DFT results

Q: What does PET-OMat-S (machine-learned potential) give for tetragonal AlCoY<sub>2</sub> (P4/mmm)?
A: The enthalpy of formation is -0.29 eV/atom.

In experiments on BiPd2 (B8_1, P63/mmc), the band gap is 0 eV (a metal, no gap).
Task: estimate the HISS result for orthorhombic BiPd<sub>2</sub> (Cmc2<sub>1</sub>).
Answer: calculated energy band gap 0.00 eV